[r²SCAN] BEuO3 in No. 11 (remark: the magnetic order is undecided): net moment = 0.00 μB/atom
[HSE] Cu2GeNi2Zn3 in No. 224: net moment = 0.00 μB/atom